Computed values

formula; case; functional; remark; result
Mg-doped polar orthorhombic Hf0.5Zr0.5O2 (Pca2₁) with Mg on 3.12% of cation sites and charge-compensating vacancies on 1.56% of O sites; (001) film at +2% biaxial strain, one quasi-random Zr16Hf15MgO63 cell; r2SCAN+rVV10; -; "effective coordination number of Mg 5.1; mean bond length around Mg 2.090 Å; effective coordination number of Hf 6.6; mean bond length around Hf 2.139 Å; effective coordination number of Zr 6.5; mean bond length around Zr 2.153 Å"
pristine (100) surface of TiN; "WF6 adsorbed on a full inhibitor layer of aniline (bound by aniline → C6H6N* + ½ H2; 4.5 per nm²), less one molecule per cell,, 1.78 nm² cell"; optB88-vdW//r2SCAN+rVV10; "not checked against measurements; it binds more strongly between the inhibitors; the adsorbed precursor is ionized, so this holds only at about one per cell"; molecular adsorption energy, E(surface + molecule) − E(surface) − E(molecule) -0.81 eV
Ru substituting for Cu at the Σ5 (310)[001] symmetric tilt grain boundary in θ-CuAl2; most stable site, one solute atom per 0.91 nm²; r2SCAN meta-GGA; -; "d_min(Ru-Al) at the Ru solute 2.39 Å; d_min(Ru-Cu) at the Ru solute 2.44 Å; Q_Bader(Ru solute) -4.23 e; Ru solute Voronoi volume 12.1 Å3"
Bi-doped, O-deficient tetragonal ZrO2 (P42/nmc) with Bi on 12.5% of cation sites and compensating vacancies on 3.12% of O sites; stress-free, one quasi-random Zr28Bi4O62 cell; DFT (PBEsol); not checked against measurements; "pseudocubic short-axis length 5.114 Å; pseudocubic lattice parameter bpc, with apc ≤ bpc ≤ cpc 5.126 Å; longest pseudocubic axis 5.221 Å"
OH-terminated α-cristobalite SiO2(101), 4.9 single SiOH/nm²; "reaction O-SiMe3* + OH → O-SiMe2(OH)* + Me (ligand's substitution by a radical; following O-H* + SiMe3(NMe2) → O-SiMe3* + HNMe2; the grafted Si is bonded to one O of the surface), 1.63 nm² cell"; r2SCAN+rVV10; "not checked against measurements; a barrierless path may exist; other bonds change too"; "barrier height with respect to an intermediate 1.33 eV; transition-state energy relative to the separated reactants -0.09 eV; reverse barrier height with respect to an intermediate 1.99 eV"
Si on S's site in free-standing monolayer 2H-WS2; -; rev-vdW-DF2; such values missed their lab check; "(+/0) donor level above the valence band -0.24 eV; donor ionization energy (+/0) 2.11 eV; charge-state transition energy E(+1/0) on the absolute vacuum scale -6.17 eV; acceptor ionization energy (0/−) 0.71 eV; (0/−) acceptor level below the conduction band 1.16 eV; charge-state transition energy E(0/-1) on the absolute vacuum scale -5.22 eV"
Si(110)-H surface; neutral Te atom on Si's site, 1.25 nm² cell; r2SCAN+rVV10; this method missed its lab check; "energy change on moving the atom from the sixth layer to the top layer 0.98 eV; E(layer 3) − E(layer 6) 0.05 eV; E_seg(6→4), negative = favourable -0.01 eV; segregation energy from the sixth atomic layer to the top atomic layer, with that site's H gone to the gas as ½ H2 (negative if favourable) -1.34 eV"
one K atom on free-standing pristine monolayer 1H-WSe2; where it lands, in a periodic sheet of 81 atoms; HSE06+rVV10 on r2SCAN+rVV10 geometries; the spin state depends on the k-mesh; "energy of the highest occupied state referenced to the atom-side vacuum level -2.78 eV; lowest unoccupied level relative to vacuum on the atom side -2.54 eV"